Simulation summary

Q: What does DD-r2SCAN give for a C_O center in α-quartz SiO2 (ground-state structure at each charge state q) (remark: the supercell may bias an open shell's anisotropy; not checked against measurements)?
A: The slope of the formation energy with tensile biaxial strain in the (001) plane (charge -1, Fermi level at the valence band top) is -53 meV/%, the slope of the formation energy with tensile strain under uniaxial stress along [100] (charge -1, Fermi level at the valence band top, minimum over orientations) is -43 meV/% and the slope of the formation energy with tensile strain under uniaxial stress along [100] (charge -1, Fermi level at the valence band top, maximum over orientations) is -7 meV/%.

Q: What does r²SCAN give for a Cu_Al center in alpha-Al2O3 (ground-state structure at each charge state q) (remark: the supercell may bias an open shell's anisotropy; not checked against measurements)?
A: The slope of the formation energy with tensile biaxial strain in the (001) plane (charge 0) is -64 meV/% and the slope of the formation energy with tensile strain under uniaxial stress along [100] (charge 0) is -23 meV/%.

Task: estimate the HSE06 result for an Os_Zr center in monoclinic ZrO2 (P21/c, monoclinic) (ground-state structure at each charge state q) (remark: the supercell may bias an open shell's anisotropy; not checked against measurements).
Answer: slope of the formation energy with tensile biaxial strain in the (001) plane (charge 0) 99 meV/% and slope of the formation energy with tensile strain under uniaxial stress along [100] (charge 0) 10 meV/%

Q: What does HSEsol give for a Ti_Hf center in monoclinic HfO2 (ground-state structure at each charge state q) (remark: the supercell may bias an open shell's anisotropy; not checked against measurements)?
A: The slope of the formation energy with tensile biaxial strain in the (001) plane (charge +1, Fermi level at the valence band top) is 105 meV/% and the slope of the formation energy with tensile strain under uniaxial stress along [100] (charge +1, Fermi level at the valence band top) is 52 meV/%.

Q: What does DD-r2SCAN give for the V_N–O_N center in β-Si3N4 (ground-state structure at each charge state q) (remark: the supercell may bias an open shell's anisotropy; not checked against measurements)?
A: The slope of the formation energy with tensile biaxial strain in the (001) plane (charge -1, Fermi level at the valence band top) is 145 meV/%, the slope of the formation energy with tensile strain under uniaxial stress along [100] (charge -1, Fermi level at the valence band top, minimum over orientations) is -13 meV/% and the slope of the formation energy with tensile strain under uniaxial stress along [100] (charge -1, Fermi level at the valence band top, maximum over orientations) is 131 meV/%.

Task: estimate the DD-r2SCAN result for a Fe_Ga center in β-Ga2O3 (ground-state structure at each charge state q) (remark: the supercell may bias an open shell's anisotropy; not checked against measurements).
Answer: slope of the formation energy with tensile biaxial strain in the (001) plane (charge 0) -34 meV/% and slope of the formation energy with tensile strain under uniaxial stress along [100] (charge 0) -9 meV/%

Task: estimate the HSEsol result for Hf on In's site next to a vacancy of Ga in InGaZnO4 (P2/m) (with its cations ordered, in its lowest form at each charge) (remark: the supercell may bias an open shell's anisotropy; not checked against measurements).
Answer: slope of the formation energy with tensile biaxial strain in the (001) plane (charge -1, Fermi level at the valence band top) -142 meV/% and slope of the formation energy with tensile strain under uniaxial stress along [100] (charge -1, Fermi level at the valence band top) -19 meV/%

Q: What does HSE06 give for Si on Hf's site next to a vacancy of O in HfZrO4 (Pc) (an ordered alloy, in its lowest form at each charge) (remark: the supercell may bias an open shell's anisotropy; not checked against measurements)?
A: The slope of the formation energy with tensile biaxial strain in the (001) plane (charge -1, Fermi level at the valence band top) is -49 meV/% and the slope of the formation energy with tensile strain under uniaxial stress along [100] (charge -1, Fermi level at the valence band top) is 21 meV/%.

Q: What does DD-r2SCAN give for the V_O–N_O center in MgO (Fm-3m, cubic) (ground-state structure at each charge state q) (remark: the supercell may bias an open shell's anisotropy; not checked against measurements)?
A: The slope of the formation energy with tensile biaxial strain in the (001) plane (charge 0, minimum over orientations) is -95 meV/%, the slope of the formation energy with tensile biaxial strain in the (001) plane (charge 0, maximum over orientations) is -75 meV/%, the slope of the formation energy with tensile strain under uniaxial stress along [110] (charge 0, minimum over orientations) is -44 meV/% and the slope of the formation energy with tensile strain under uniaxial stress along [110] (charge 0, maximum over orientations) is -27 meV/%.

Q: What does HSE06 give for the V_O–V_O center in hafnon (HfSiO4) (ground-state structure at each charge state q) (remark: not checked against measurements)?
A: The slope of the formation energy with tensile biaxial strain in the (001) plane (charge +4, Fermi level at the valence band top) is -113 meV/% and the slope of the formation energy with tensile strain under uniaxial stress along [100] (charge +4, Fermi level at the valence band top) is -54 meV/%.